PBEsol run on isolated Ti adatom on Ag(111) under 1.5% biaxial tensile strain (remark: not checked against measurements) finished: hopping diffusion barrier in the easiest direction = 0.028 eV
r²SCAN+rVV10 run on isolated Au adatom on H-terminated Ge(100)-(2×1) (one H per dimer atom) (remark: this method missed its lab check on barriers; the search for paths was incomplete; the adatom is metastable, as it's lower once it enters or rearranges the surface; it may sink or react before it hops; it has partly or wholly broken a bond of the surface) finished: hopping diffusion barrier in the easiest direction = 0.773 eV, hopping diffusion barrier in the second easiest direction = 0.816 eV
PBEsol run on single Ru adatom on the Cu(111) surface alloy with 25 at.% Sb in the outermost layer (remark: not checked against measurements; the adatom is metastable, as it's lower once it enters or rearranges the surface; the added element's arrangement is assumed) finished: hopping diffusion barrier in the easiest direction = 0.397 eV
rev-vdW-DF2 run on a single B adatom on monolayer 1T-HfS2 (remark: the same calculation in r2SCAN+rVV10 missed its lab check on barriers) finished: hopping diffusion barrier in the easiest direction = 0.604 eV
r²SCAN+rVV10 run on lone Ru adatom on two epitaxial Ag monolayers strained to the in-plane lattice of the underlying Pt(111) (remark: not checked against measurements; the slab's magnetism may be an artefact; the added element's arrangement is assumed) finished: hopping diffusion barrier in the easiest direction = 0.023 eV
RPBE run on a single Mo adatom on Al(111) with Pb in a quarter of its top layer (remark: not checked against measurements; the adatom is metastable, as it's lower once it enters or rearranges the surface; functionals disagree on its spin; the added element's arrangement is assumed) finished: hopping diffusion barrier in the easiest direction = 0.749 eV
HSE06//r²SCAN+rVV10 run on a single Y adatom on monolayer WS2 (remark: the same calculation in r2SCAN+rVV10 missed its lab check on barriers) finished: hopping diffusion barrier in the easiest direction = 0.549 eV
r²SCAN+rVV10 run on single Zn adatom on 1L-MoSe2 (remark: this method missed its lab check on barriers) finished: hopping diffusion barrier in the easiest direction = 0.024 eV
RPBE run on single titanium adatom on Ti(0001) under a 3% biaxial tensile strain (remark: not checked against measurements) finished: hopping diffusion barrier in the easiest direction = 0.048 eV
r²SCAN+rVV10 run on single tungsten adatom on a bare NiAl(110) surface (remark: this method missed its lab check on barriers) finished: hopping diffusion barrier in the easiest direction = 1.018 eV
r²SCAN+rVV10 run on individual aluminum adatom on the surface of monolayer 1T-ZrS2 (remark: this method missed its lab check on barriers; may depend on the cell and k-mesh) finished: hopping diffusion barrier in the easiest direction = 0.220 eV
r²SCAN+rVV10 run on isolated Ta adatom on Ir(111) under 3% biaxial tensile strain (remark: not checked against measurements) finished: hopping diffusion barrier in the easiest direction = 0.593 eV
HSE06//r²SCAN+rVV10 run on Ga adatom (single, isolated) on monolayer h-BN (remark: the same calculation in r2SCAN+rVV10 missed its lab check on barriers) finished: hopping diffusion barrier in the easiest direction = 0.013 eV
PBEsol run on single W adatom on the Ru(0001) surface alloy with 25 at.% Cu in the outermost layer (remark: not checked against measurements; the added element's arrangement is assumed) finished: hopping diffusion barrier in the easiest direction = 1.418 eV
r²SCAN+rVV10 run on one adsorbed Sn atom on an W(110) substrate (remark: this method missed its lab check on barriers) finished: hopping diffusion barrier in the easiest direction = 0.485 eV